Computed values

| formula | symmetry | case | method | result |
|---|---|---|---|---|
| Hg3Zn4Te7 | R3m | R3m order with 14% unlike pairs | r2SCAN | calculated bandgap energy 0.22 eV |
| LaNi4Sb2 | R-3m | - | PBEsol+DMFT | long-time d-shell moment in the paramagnet (maximum over sites) 0.106 μB; max. d-shell μ_inst 0.979 μB; quasiparticle mass enhancement 1.449 |
| FeNiSe | P-3m1 | - | SOGGA | DOS within ~0.2 eV of E_F 0.723 states/eV per atom; spin polarization near the Fermi level -8.99 %; largest on-site spin moment 2.490 μB; magnetocrystalline anisotropy energy (positive for an easy axis) 0.016 meV/atom; uniaxial magnetocrystalline anisotropy constant K_u (positive for easy axis) 0.161 MJ/m³; orbital moment of the most magnetic element 0.049 μB |
| TaCoSe5 | Cmcm | - | r2SCAN | DOS within ~0.4 eV of E_F 0.568 states/eV per atom |